First-principles data

Calculations on V₂Mo₂O₁₁ in No. 2 with r2SCAN+rVV10 yield a calculated hydrostatic band-gap deformation potential (∂E_g/∂ ln V) of -2.22 eV, a bandgap shift per unit pressure of 53.2 meV per GPa and a calculated direct-gap volume deformation potential a_V of -2.28 eV.